Relaxed structures from a DFT study of an ordered alloy with Sn on 1 of 16 Si sites in Si (Fd-3m); neutral Si15Sn cell of symmetry F-43m, in shear on (111) along [11-2]

They can include metastable forms, forms that only their symmetry keeps from distorting, and reference structures, such as a clean host or a free molecule. Many lattices were held, and may come from another functional.

The crystal with its guest (Si15Sn), relaxed in r2SCAN with the lattice free:
{"group": "F-43m", "cell": {"a": 11.021}, "sites": [["Si", "4a", 0, 0, 0], ["Si", "16e", 0.1248, 0.1248, 0.8752], ["Si", "16e", 0.1312, 0.1312, 0.3688], ["Si", "24g", 0.0002, 0.25, 0.25], ["Sn", "4b", 0, 0, 0.5]]}
